Computed values

According to r²SCAN+rVV10, Zr0.36Ti0.27Hf0.22Y0.15O1.925 glass (remark: a learned potential made the glass) has an average Born effective charge of Hf of 5.12 e, an average Born effective charge of O of -2.55 e, an average Born effective charge of Ti of 4.85 e, an average Born effective charge of Y of 3.96 e and an average Born effective charge of Zr of 5.18 e. At the r²SCAN+rVV10 level, Sn0.12Ge0.16Se0.72 glass (remark: a learned potential made the glass) shows an average Born effective charge of Ge of 2.43 e, an average Born effective charge of Se of -1.00 e and an average Born effective charge of Sn of 2.81 e. At the r²SCAN+rVV10 level, lanthanum scandium oxynitride glass (Sc/(La+Sc) = 0.05, N/(N+O) = 0.19) (remark: a learned potential made the glass) shows an average Born effective charge of La of 3.96 e, an average Born effective charge of N of -3.39 e, an average Born effective charge of O of -2.73 e and an average Born effective charge of Sc of 3.11 e. According to r²SCAN+rVV10, amorphous Ge32S38Te18Se12 (remark: a learned potential made the glass) has an average Born effective charge of Ge of 2.46 e, an average Born effective charge of S of -1.58 e, an average Born effective charge of Se of -1.22 e and an average Born effective charge of Te of -0.30 e. At the r²SCAN+rVV10 level, amorphous Ti39Ta37Zr24 oxide (remark: a learned potential made the glass) shows an average Born effective charge of O of -2.57 e, an average Born effective charge of Ta of 6.27 e, an average Born effective charge of Ti of 5.03 e and an average Born effective charge of Zr of 5.45 e. At the r²SCAN+rVV10 level, Si0.79B0.11Li0.1O1.8 glass (remark: a learned potential made the glass) shows an average Born effective charge of B of 2.13 e, an average Born effective charge of Li of 1.05 e, an average Born effective charge of O of -1.59 e and an average Born effective charge of Si of 3.19 e. According to r²SCAN+rVV10, amorphous Si89P11 oxide (remark: a learned potential made the glass) has an average Born effective charge of O of -1.59 e, an average Born effective charge of P of 3.37 e and an average Born effective charge of Si of 3.23 e. At the r²SCAN+rVV10 level, yttrium hafnium zirconium oxynitride glass (Hf/(Y+Hf+Zr) = 0.31, Zr/(Y+Hf+Zr) = 0.3, N/(N+O) = 0.29) (remark: a learned potential made the glass) shows an average Born effective charge of Hf of 4.69 e, an average Born effective charge of N of -3.19 e, an average Born effective charge of O of -2.62 e, an average Born effective charge of Y of 3.88 e and an average Born effective charge of Zr of 4.84 e.